Simulation summary

Q: What does HSE06 (partly with r2SCAN force constants) + T-matrix and Boltzmann transport give for a substitutional Ge impurity at the Si site in β-trisilicon tetranitride (neutral, 1e20 defects/cm³) (remark: the same calculation in r2SCAN missed its lab check; this method makes the pure crystal's conductivity far too high)?
A: The mean phonon-defect scattering rate (2 THz) is 0.48 ns⁻¹, the mean phonon-defect scattering rate (3 THz) is 5.4 ns⁻¹, the mean phonon-defect scattering rate (4 THz) is 18 ns⁻¹, the mean phonon-defect scattering rate (6 THz) is 150 ns⁻¹, the mean phonon-defect scattering rate (8 THz) is 100 ns⁻¹ and the mean phonon-defect scattering rate (12 THz) is 89 ns⁻¹.

Task: estimate the HISS result for substitutional N at the O site in low-density amorphous InGaZnO₄ (ρ = 5.53 g/cm³) (at an O site originally bonded to Zn at 1.84 Å, Zn at 1.87 Å, In at 2.11 Å, Fermi level at the conduction band minimum, against ½N2 and ½O2) (remark: a learned potential made the glass; not checked against measurements, and a related check on crystals missed; one site in one model; may include the glass's own relaxation).
Answer: formation energy (charge +1) 5.69 eV and formation energy (charge -1) 3.50 eV

Task: estimate the transition-state theory on CCSD(T)//PBE0-D3(BJ) result for the gas-phase reaction GaMe2Cl + NH3 → GaMeCl(NH2) + CH4 (remark: not checked against measurements; the barrier from the reactants' complex may be much higher).
Answer: log10 of the rate per molecule in s⁻¹ under 100 Pa of the co-reactant (200 °C) -7.0, log10 of the rate per molecule in s⁻¹ under 100 Pa of the co-reactant (300 °C) -5.3 and log10 of the rate per molecule in s⁻¹ under 100 Pa of the co-reactant (400 °C) -4.0

Q: What does TASK on r2SCAN+rVV10 geometries give for a shorted capacitor of monoclinic (P21/c) ZrO2 (001) between Mo(110) electrodes (8 cation planes thick, clamped to the polar phase's lattice, twofold axis a along the polar phase's long axis, bcc Mo strained to fit the film, abrupt single-domain model) (remark: the same calculation in HSE06 missed its lab check)?
A: The electron barrier (mean of both interfaces) is 1.25 eV and the hole barrier (mean of both interfaces) is 3.70 eV.

Q: What does optB88-vdW//r2SCAN+rVV10 give for the reaction Hf(NMe2)4 → C8H23HfN4* + H* (by C-H scission; Hf(NMe2)4 = tetrakis(dimethylamido)hafnium) at a full inhibitor layer of (dimethylamino)trimethylsilane (bound by SiMe3(NMe2) → SiC5H14N* + ½ H2; 1.8 per nm²) on pristine Pt(111) (1.67 nm² cell) (remark: not checked against measurements; from a constrained structure, not a true saddle)?
A: The transition-state energy (relative to the separated reactants) is -0.10 eV, the activation barrier (from the adsorbed state) is 0.85 eV and the shift of the transition-state energy by the inhibitor (inhibited less uninhibited surface, each at its best site) is 2.81 eV.

Task: estimate the DFT-r2SCAN result for a substitutional F impurity at the C site in 4H-carborundum (on the hexagonal site of C, net spin 1 μB at charge 0 and 0 μB at charge -1, in a metastable form at charge 0) (remark: this method missed its lab check).
Answer: transition level above valence band (0/-1) 2.52 eV and transition level below conduction band (0/-1) 0.09 eV

Task: estimate the rev-vdW-DF2 result for single-atom H adsorbate on the mixed Co+Si termination of CoSi₂(110).
Answer: shortest bond from adsorbate H to surface Co 1.64 Å and shortest bond from adsorbate H to surface Si 1.67 Å

Q: What does transition-state theory on PBEsol give for an isolated Zr adatom on the clean p(2×2) buckled-dimer Si(100) surface (remark: the same calculation in r2SCAN+rVV10 missed its lab check on barriers; the prefactor is assumed, and may be tenfold off)?
A: The rate per path of hopping in the easiest direction (25 °C) is 2.4e-20 s⁻¹, the rate per path of hopping in the easiest direction (100 °C) is 9.7e-14 s⁻¹, the rate per path of hopping in the easiest direction (250 °C) is 3.6e-06 s⁻¹ and the rate per path of hopping in the easiest direction (400 °C) is 0.061 s⁻¹.

Task: estimate the transition-state theory on r2SCAN+rVV10 result for one HF molecule in a-SiO₂ (at one cell's bottleneck, in a ring of 10 Si and 10 O atoms, centred 2.52 Å from the nearest atom of the undisturbed glass, closest contact H to O 2.42 Å) (remark: not checked against measurements; a learned potential made the glass; may hold only below about 10^4 Pa; a lower path may be missing; uncertain by an order of magnitude or more; a real film may be far more permeable).
Answer: log10 of the permeability in mol/(m s Pa) (that cell's, dilute gas, 25 °C) -9.6

Task: estimate the r2SCAN+rVV10//rev-vdW-DF2 result for the reaction Ta(N(CH3)2)* → Ta* + N(CH3)2* on Si-terminated TaSi2(10-12) (remark: this method puts whole depositions too far uphill).
Answer: reaction energy (each species adsorbed separately) 0.67 eV

Q: What does ωB97M-V//ωB97X-D3(BJ) give for the reaction BH(NH₂)₂⁺(g) → B(NH₂)₂(g) + H⁺(g) (remark: not checked against measurements)?
A: The dissociation energy at 0 K is 8.73 eV.

Q: What does PBE0-D3(BJ)//ωB97X-D3(BJ) give for the dissociative (e,2e) ionization of gas-phase V(OH) to OH⁺ and neutral V (remark: not checked against measurements; a ground state's spin is unsure)?
A: The thermochemical threshold energy at 0 K is 17.67 eV.

Task: estimate the ωB97X-D3(BJ) result for gaseous SF5 (name: sulfur pentafluoride).
Answer: zero-point energy 0.423 eV, lowest harmonic wavenumber 236 cm-1 and highest harmonic wavenumber 904 cm-1

Q: What does ωB97X-D3(BJ) give for gaseous Si(OH)(CH3)(OSiH3)2?
A: The dipole moment is 0.54 D.

Q: What does transition-state theory on r2SCAN-D4//PBE0-D3(BJ) give for the gas-phase reaction Mg(EtCp)2 + HF → Mg(EtCp)F + EtCpH (remark: not checked against measurements; the saddle lies below the separated products; the reactants first form a complex; the barrier from the reactants' complex may be much higher)?
A: The log10 of the rate per molecule in s⁻¹ under 100 Pa of the co-reactant (400 °C) is 6.6.

Task: estimate the PBEsol on HSE06 geometries result for a Si dangling bond (backed by two Si and one O) (charge -1; 0.2 Å into the Si from the Si/SiO2 interface at the channel's upper face; nearest its centre are Si at 0.0 Å, O at 1.7 Å and Si at 2.4 Å) in a stack of HfO2/SiO2 on Si(001) (model 2) (remark: atoms' shifts narrowly missed their lab check; one small model of the interface).
Answer: initial-state O 1s binding-energy shift caused by the defect (one atom 4.2 Å from the defect's centre, the highest in value of 3 sorts there) -0.08 eV

Task: estimate the r2SCAN+rVV10 result for a single Mo adatom on the Cu(100) surface whose outermost layer is one-quarter Ni (remark: functionals disagree on its spin; the added element's arrangement is assumed).
Answer: distance to the nearest Cu atom (at the easiest hop's saddle) 2.47 Å, height above the clean surface's outermost atom (at the easiest hop's saddle) 2.01 Å, Bader charge (at the easiest hop's saddle) 0.38 e and magnitude of its Hirshfeld spin moment (at the easiest hop's saddle) 4.32 μB

Task: estimate the r2SCAN-D4//ωB97X-D3(BJ) result for the gas-phase ion-pair formation e⁻ + ZrMe4 → ZrMe3⁺ + CH3⁻ + e⁻ (remark: not checked against measurements).
Answer: thermochemical threshold energy at 0 K 9.40 eV

Q: What does HSE06 on r2SCAN+rVV10 geometries give for a freestanding (101)-oriented nonpolar Pbcn HfO₂ thin film with a thickness of 8 cation layers (indexed on a 4.9 × 5.7 × 5.2 Å cell, bare) (remark: this method missed its lab check; the k-mesh can miss a band edge)?
A: The ionisation energy (from the bulk band edge, mean of both faces) is 7.92 eV.

Q: What does rev-vdW-DF2 give for CHNH adsorbed on HfN(100) exposing both Hf and N atoms (remark: the program warned about an electronic state)?
A: The net Bader charge on the adsorbate is -0.81 e, the work function change on adsorption (one adsorbate per 1.03 nm²) is -0.03 eV and the highest harmonic wavenumber of the adsorbate is 3278 cm-1.

Q: What does r2SCAN+rVV10 give for a shorted capacitor of tetragonal (P4mm) PbTiO3 (001) between RuO2-ended SrRuO3(001) electrodes (17 cation planes thick, ending in PbO, at -3% biaxial strain, cubic perovskite SrRuO3 strained to fit the film, abrupt single-domain model, planes counted from the interface that the polarization points away from) (remark: not checked against measurements)?
A: The density of states at the Fermi level in cation plane 7 is 1.6e-07 per eV per cation, the density of states at the Fermi level in cation plane 8 is 1.1e-07 per eV per cation, the density of states at the Fermi level in cation plane 9 is 8.2e-07 per eV per cation, the density of states at the Fermi level in cation plane 10 is 1.1e-06 per eV per cation, the density of states at the Fermi level in cation plane 11 is 1.1e-05 per eV per cation and the density of states at the Fermi level in cation plane 12 is 3.5e-05 per eV per cation.

Task: estimate the DFT-r2SCAN result for an O atom (bonded to 1 In and 2 Ga at 1.85 to 2.17 Å) in amorphous InGaO_x (In/Ga = 1/2) (defect-free, quenched sample 2) (remark: such values missed their lab check; a learned potential made the glass).
Answer: quadrupole coupling C_Q of ¹⁷O 5.07 MHz and field-gradient asymmetry η 0.21

Q: What does r2SCAN with spin–orbit coupling give for C49 hafnium disilicide [Cmcm] (r2SCAN structure, axes c < a < b)?
A: The product ρλ of resistivity and mean free path (constant mean free path, along a) is 20.4 ×10⁻¹⁶ Ω m², the product ρλ of resistivity and mean free path (constant mean free path, along b) is 41.4 ×10⁻¹⁶ Ω m², the product ρλ of resistivity and mean free path (constant mean free path, along c) is 16.6 ×10⁻¹⁶ Ω m² and the product ρλ of resistivity and mean free path (constant mean free path, from the conductivity's mean over directions) is 22.5 ×10⁻¹⁶ Ω m².

Task: estimate the r2SCAN+rVV10 result for SiH3(NEt2) adsorbed on Si0.5Ge0.5(100)-(2×1), with one H on each dimer atom (coverage 0.82 per nm², intact) (remark: one random arrangement of the alloy).
Answer: deformation energy of the surface 0.00 eV, deformation energy of the adsorbate 0.05 eV, interaction energy of the deformed adsorbate and surface -0.51 eV and nonlocal dispersion term of the adsorption energy -0.35 eV

Q: What does HSE06 on r2SCAN geometries give for an O atom (bonded to 2 In, 1 Ga and 1 Zn; 3.35 Å from the defect) at interstitial H (charge -1; as H on metal; nearest metals Zn at 1.6 Å, In at 2.1 Å, Ga at 2.4 Å, Ga at 3.1 Å and Ga at 3.2 Å) in amorphous In-Ga-Zn-O (In:Ga:Zn = 1:3:2) (remark: such values missed their lab check; a learned potential made the glass; usually not the lowest form at this charge; includes a lasting rearrangement of the glass; the sign means little, as η is near 1)?
A: The quadrupole coupling C_Q of ¹⁷O is 4.04 MHz.

Task: estimate the PBEsol + Boltzmann transport with electron-phonon scattering result for BiNiZr [F4̄3m] (remark: the same calculation in r2SCAN missed its lab check on Hall coefficients for a constant mean free path).
Answer: ordinary weak-field Hall coefficient at 295 K (negative if electron-like) -2.37 ×10⁻¹⁰ m³/C and phonon-limited Hall mobility at 295 K 4.8 cm²/(V s)

Task: estimate the ωB97X-D3(BJ) result for gaseous Lu(OH)3⁻ (doublet, anion of: trihydroxolutetium).
Answer: Hirshfeld charge on the Lu atom 0.14 e, Hirshfeld charge on each hydroxo ligand -0.38 e, Hirshfeld spin population on the Lu atom 0.94 and Hirshfeld spin population on each hydroxo ligand 0.02

Q: What does DFT-HSE06 give for Mg/Zr co-substituted wurtzite GaN with cation-site fractions of 25% Mg and 25% Zr (stress-free, one quasi-random Ga24Mg12Zr12N48 cell) (remark: the same calculation in r2SCAN+rVV10 missed its lab check)?
A: The optical permittivity perpendicular to c is 5.43 and the optical permittivity along c is 5.59.

Q: What does r2SCAN+rVV10 give for SiCl₂ on the bare ruthenium (0001) surface (coverage 0.99 per nm², intact) (remark: this method missed its lab check; at best metastable, as a reacted form is lower in r2SCAN+rVV10)?
A: The adsorption energy (negative if bound) is -3.87 eV.

Task: estimate the r2SCAN+rVV10 result for a Zn atom (in CH3Zn; bonded to C, and to 2 Ru of the surface) of reacted ZnMe2 (split into CH3Zn (on Ru) and CH3 (on Al and Ru)) on clean (110)-oriented RuAl surface (coverage 1.00 per nm²) (remark: other products may be lower).
Answer: bond length Zn-C 1.94 Å, shortest bond length Zn-Ru (to the surface) 2.53 Å, longest bond length Zn-Ru (to the surface) 2.54 Å and height above the adsorbate-free surface's top heavy atom 2.0 Å

Task: estimate the r2SCAN+rVV10 result for the reaction Zn (adatom) + In (top layer) → Zn (top layer) + In (adatom) (an adatom's exchange into the top layer) on InP(110) clean surface (1.47 nm² cell) (remark: not checked against measurements).
Answer: activation barrier 1.09 eV and reverse barrier 1.48 eV

Task: estimate the r2SCAN with HSE06 band edges result for As on O's site in wurtzite BeO [P63mc] (remark: such peaks were too low in GaN; this method missed its lab check on levels).
Answer: emission peak if radiative (hole capture at charge -1) 3.70 eV